Task: estimate the DFT (LDA) result for rhombohedral Cs₂Ga₂Br₃F₃ in R3m.
Answer: volume 24.0 Å³ per atom

Q: What does PET-OMat-S (machine-learned potential) give for cubic Sr₂GaSbO₆ in Fm3̄m?
A: The volume is 12.7 Å³ per atom.

Task: estimate the DFT (LDA) result for rhombohedral TaAl₅ in R3̄c (+1.5% axial strain in the [0001] direction).
Answer: volume 15.8 Å³ per atom

Task: estimate the DFT (PBEsol) result for monoclinic GeSi₅N₈ in Pm ((100) in-plane biaxial strain of -1.2%).
Answer: volume 10.6 Å³ per atom

Task: estimate the DFT (r2SCAN) result for monoclinic HfSe₂ (hafnium(IV) selenide) in P2₁/c ((100) in-plane biaxial strain of +2%).
Answer: volume 24.0 Å³ per atom

Task: estimate the PBE+D3(BJ) result for monoclinic WSeTe in Pm ((001) in-plane biaxial strain of +2%).
Answer: volume 23.2 Å³ per atom

Task: estimate the DFT (PBE) result for orthorhombic CoPd₃Ni₂ in Amm2.
Answer: volume 13.3 Å³ per atom

Task: estimate the DFT (PBEsol) result for Ta2NbN3 in R32 (-0.8% biaxial strain in the (10-10) plane).
Answer: volume 10.6 Å³ per atom